First-principles data

CoFe (Cmmm) by DFT-PBE -> average DOS within approximately ±0.2 eV of the Fermi level 0.845 states/eV per atom, spin polarization near the Fermi level -61.93 %, largest atomic spin magnetic moment 2.589 μ_B [experimental value: Fe0.5Co0.5 (alloy): ordered moment = 2.9 μB (for Fe, neutron diffraction)]
Ni6GeO8 (P6_3mc) by PBE+U -> V/N 16 Å3/atom
Ag2VOF5 (P3_1) by PBE+U -> V/N 15 Å3/atom
ZrNbC2 (R-3m) by DFT-PBE -> average DOS within approximately ±0.2 eV of the Fermi level 0.322 states/eV per atom, Fermi-surface average of vF 6.241 10⁵ m/s
WMoGeSi3 (P4mm), +2.4% biaxial strain in the (001) plane by DFT (LDA) -> computed band-gap energy 0.0 eV
Ni2H (R-3m) by DFT-PBE -> V/N 8 Å3/atom
Sr2FeTaO6 (P4/mmm), +1.5% uniaxial strain along [100] by MACE-MPA-0 (machine-learned potential) -> energy relative to the unstrained structure 2.170 meV per atom, uniaxial normal stress (compression negative) 3.459 GPa
W5Ge3 (P63/mcm), +2.25% biaxial strain in the (0001) plane, other dimensions held by DFT-PBEsol -> computed band-gap energy 0.0 eV